First-principles data

Task: estimate the r²SCAN with HSE06's shift result for non-crystalline Si22.4Al9.5K6.1O62 (remark: a learned potential made the glass).
Answer: computed Tauc band gap 6.51 eV and RI at 633 nm 1.498

Task: estimate the r²SCAN with HSE06's shift result for non-crystalline Si25.5Y4.4Ca3.7Na3.3O63 (remark: a learned potential made the glass).
Answer: computed Tauc band gap 6.60 eV and RI at 633 nm 1.576

Task: estimate the r²SCAN with HSE06's shift result for non-crystalline Hf24Zn14.1O62 (remark: a learned potential made the glass).
Answer: computed Tauc band gap 4.89 eV and RI at 633 nm 2.038

Q: What does r²SCAN with HSE06's shift give for amorphous Si60B20P20 oxide (remark: a learned potential made the glass)?
A: The computed Tauc band gap is 7.43 eV and the RI at 633 nm is 1.468.